We ran r2SCAN+rVV10 on OPb (R3m) and found that its calculated energy gap is 0.62 eV. When OPb (tetragonal, P4/nmm) is measured, the band gap is 1.9 eV (indirect). We ran HSE06 on CK$_{2}$Se$_{3}$ (C2/c) and found that its calculated energy gap is 1.90 eV. When OsTaTe$_{4}$ (C2/m) is calculated with r2SCAN+rVV10, the calculated energy gap is 0.00 eV. We ran r2SCANh on Sr2TiSnO6 (Fm-3m) and found that its calculated energy gap is 4.54 eV. When AuBrO (Cmme) is calculated with HSE06, the calculated energy gap is 1.38 eV. We ran DD-r2SCANH on Al$_{2}$H$_{3}$O$_{12}$P$_{3}$ (P1) and found that its calculated energy gap is 10.41 eV. We ran HSE06+D3 on ClNO (Cm) and found that its calculated energy gap is 3.21 eV. When Cs$_{2}$O (Pnma) is calculated with HSE06, the calculated energy gap is 1.98 eV. In experiments on Cs2O (R-3m), the band gap is 2.0 eV. When F$_{9}$KZr$_{2}$ (P-3m1) is calculated with PBE, the calculated energy gap is 6.43 eV. We ran r2SCAN+U+rVV10 on Br$_{3}$CsMo (C2/c) and found that its calculated energy gap is 2.27 eV. We ran HSEsol on Br$_{6}$CuLiSn (R3) and found that its calculated energy gap is 1.79 eV. We ran r2SCAN+U on Br$_{2}$CoI$_{2}$K$_{2}$ (P-4) and found that its calculated energy gap is 2.96 eV. When F$_{6}$ScY (Fm-3m) is calculated with HSE06, the calculated energy gap is 9.37 eV. We ran HSE06 on Br$_{6}$GeK$_{2}$ (Fm-3m) and found that its calculated energy gap is 1.49 eV. When CaF$_{4}$Pd (I4/mcm) is calculated with r2SCAN+rVV10, the calculated energy gap is 1.48 eV. When GeO$_{3}$Pb (Pm-3m) is calculated with r2SCAN, the calculated energy gap is 0.10 eV. In the lab, GeO3Pb (phase not stated) shows an optical gap of 3.94 eV (powder, nanostructure, flower-like microstructures of nanorods 100-300 nm wide, optical absorption edge).